Simulation summary

K3PoS2 [P-62m, no. 189] was studied in HSE, where its calculated bandgap equals 0.00 eV.
Within r2SCAN+rVV10, C19H12Cl2N2O4 [P-1] is found to have a formation energy per atom of -0.11 eV atom⁻¹.